When Sc3Ag3MnSe8 [R-3m] is calculated with GGA-PBEsol, the volume is 21.9 Å³/atom.